Simulation summary

Cu4MnSe4 [I-42m] by DFT-PBEsol -> DOS within ~0.2 eV of E_F 0.349 states/eV per atom, spin polarization near the Fermi level 92.04 %, shear modulus (VRH average) 27.18 GPa, Hill-averaged Young's modulus 72.77 GPa, second-order elastic constant C11 100.8 GPa, second-order elastic constant C12 58.55 GPa
PtTaHfSe6 [P3m1, No. 156] by DFT-r2SCAN -> DOS within ~0.2 eV of E_F 0.274 states/eV per atom
PdV [Pmma, No. 51] by DFT-HSE06 -> DOS within ~0.2 eV of E_F 0.912 states/eV per atom, Fermi-surface average of v_F 3.717 10⁵ m/s
CrNb2 [I4/mcm, No. 140] by r2SCAN+SOC -> DOS within ~0.2 eV of E_F 1.173 states/eV per atom